{"compound": "InGaSe2", "space_group": "Cm", "system": "ultrathin sheet, 1L", "method": "PBE+D3(BJ)", "average nearest-neighbor distance [Å]": 2.516, "distance between the outermost atomic planes [Å]": 5.121, "a-axis length [Å]": 6.738}